DFT results

Q: What does r²SCAN+rVV10 give for the reaction O-H* + Ru(EtCp)2 → O-Ru(EtCp)* + EtCpH (Ru(EtCp)2 = bis(ethylcyclopentadienyl)ruthenium) at a full inhibitor layer of (dimethylamino)trimethylsilane (bound by SiMe3(NMe2) + H* → SiC3H9* + C2H7N; 2.8 per nm²) on wurtzite-structure (B4) CoO(0001) with 5.7 bridging OH per nm², standing in for the native oxide of cobalt (simulation cell cross-section 1.40 nm²) (remark: not checked against measurements; from a constrained structure, not a true saddle)?
A: The E$_{TS}$ relative to the separated reactants is 5.06 eV, the E$_a$ from the adsorbed state is 5.65 eV and the increase in TS energy caused by the inhibitor, relative to the uninhibited surface, each at its best site is 4.22 eV.

Task: estimate the r²SCAN+rVV10 result for the reaction Mo(CO)6 → MoC6O6* (in which the surface's O-H bond parts) on hydroxylated wurtzite ZnO(0001) (5.6 bridging OH/nm²) (simulation cell cross-section 1.08 nm²) (remark: this method missed its lab check on barriers; the polar slab has an unscreened field).
Answer: E$_a$ from the adsorbed state 0.29 eV and E$_{TS}$ relative to the separated reactants -0.30 eV